Calculated properties

hybrid DFT (HSE06) predicts that F on the O site next to a vacancy on the Ti sublattice in rutile TiO2 (space group P4_2/mnm) (remark: sensitive to the host's soft mode; F_O–v_Ti can rearrange into a lower defect; shallow levels aren't counted) has a most negative stable charge state of -3 e. DFT (r2SCAN) gives a (10-10) slab of TiBi (space group P6_3/mmc) (outermost layer Bi, subsurface 2 Ti) a Bi surface-atom displacement along the outward normal, referenced to the slab center of 0.11 Å. r2SCAN with HSE06 band edges predicts that Cd on the Ag site in Ag6Mo10O33 (space group P-1) (Wyckoff site 2i, x = 0.49, y = 0.45, z = 0.76) (remark: further charges may be stable) has an E_ZPL (hole capture, initial charge 0) of 2.35 eV, a lattice relaxation energy for hole capture by the 0 charge state of 0.58 eV, a ⟨ħω⟩ (h⁺ capture, initial q = 0) of 81 meV, a classical hole capture barrier from the configuration coordinate diagram (initial charge 0) of 1.37 eV, a free-to-bound emission peak (radiative hole capture, initial q = 0) of 1.78 eV and a free-to-bound emission linewidth at 300 K (hole capture in charge state 0) of 0.53 eV. r2SCAN+rVV10 with HSE06 band edges gives interstitial Sr in Sr3AlAs3 (space group Cmce) (in the growth that favours it most) (remark: further charges may be stable) a formation energy (EF = Eg/2) of 2.63 eV. DFT (r2SCAN) predicts that a (041) slab of BaSiN2 (space group Cmce) (outermost layer Ba, subsurface N and SiN) has a surface energy per unit area of 0.9 J/m^2. r2SCAN+rVV10 with HSE06 band edges gives interstitial H in P2N6H10S (space group P2_1/c) (μi fixed by the host's decomposition phases) a formation energy (EF = Eg/2) of 1.26 eV. r2SCAN+rVV10 with HSE06 band edges predicts that F on the S site in galena (PbS) (space group Fm-3m) (at the chemical potential limit most favorable to the defect) (remark: further charges may be stable) has a formation energy in the +1 charge state with the Fermi level at the valence band maximum of 0.06 eV and a formation energy in the 0 charge state with the Fermi level at the valence band maximum of 0.86 eV. DFT (r2SCAN) predicts that a (111) slab of Cr3Al (space group Pm-3n) (outermost layer half a plane of Cr, subsurface Al) has a mean tensile surface stress (τ11 + τ22)/2 of 0.9 N/m. hybrid DFT (HSE06) predicts that the (010) surface of Ca2SiO3(OH)2 (space group Pbca) (ending in CaO2 over CaO, from the bulk band edges) has an ionization potential (IP) of 7.0 eV. RPA+ on r2SCAN's orbitals gives Mg_i diffusion in La2O3 (hexagonal, doubly positive) (remark: The lowest form's or the saddle's largest moves, in the smaller cell and then in HSE06, add up to over 0.8 Å, so HSE06's value is less sure; this method missed its lab check) a diffusion barrier in the (0 0 1) plane of 0.76 eV. r2SCAN+rVV10 gives AsP3 (space group Pm) an atomic volume of 18 Å^3/atom. hybrid DFT (HSE06) gives a (01-12) slab of CaPtF6 (space group R-3) (outermost layer F, subsurface 2 F, from the bulk band edges) an ionization potential (IP) of 9.7 eV.